tetragonal BaAgGa3 (I4mm) / MACE-MPA-0 (machine-learned potential) / bulk modulus: 43 GPa
InTi2AlSb4 (R3m) / SevenNet-0 (machine-learned potential) / bulk modulus: 44 GPa
rhombohedral GaAl2BSb4 (R3m) / PET-OMat-S (machine-learned potential) / bulk modulus: 54 GPa
Ag2HfAs2 (P-3m1) / PET-OMat-S (machine-learned potential) / bulk modulus: 91 GPa
scheelite-type SrMoO4 (I41/a) / PBEsol / bulk modulus: 72 GPa; vs measured: bulk modulus 73 GPa
ZrGaCd2 (I4/mmm) / PBEsol / bulk modulus: 90 GPa
TaPd2In (P4/mmm) / PBEsol / bulk modulus: 171 GPa
PbNi2Sn2O7 (I4/mmm) / SevenNet-0 (machine-learned potential) (remark: not the ground state) / bulk modulus: 155 GPa
cubic Al2RuCu (Fm-3m) / HSE06 / bulk modulus: 172 GPa
tetragonal HfPtCu2 (P4/mmm) / PBEsol / bulk modulus: 174 GPa
ZnIn2S2Se2 (P1) / PBEsol / bulk modulus: 35 GPa
trigonal AcCuSO6 (P312) / SevenNet-l3i5+D3(BJ) (machine-learned potential) / bulk modulus: 139 GPa
monoclinic Rb2AuAgS2 (C2/m) / PET-OMAD-S (machine-learned potential) / bulk modulus: 15 GPa
rhombohedral BiScSb2S6 (R3m) / SevenNet-l3i5+D3(BJ) (machine-learned potential) / bulk modulus: 39 GPa
hexagonal TaSiC2 (P6_3mc) / PBEsol / bulk modulus: 210 GPa
NiIn2 (P4/mmm) / SevenNet-0 (machine-learned potential) / bulk modulus: 88 GPa